First-principles data

Cd$_8$Te$_3$Se$_5$ in Cm, monoclinic / rVV10 / mean radius of the first coordination shell around the cadmium site 2.901 angstrom